Computed values

formula	space group	method	average interlayer spacing [Å]
NbW3S8	Cm	PBE+D3(BJ)	5.915
ordered SnS₁.₅Se₀.₅	Pm, No. 6	PBE+D3(BJ)	5.895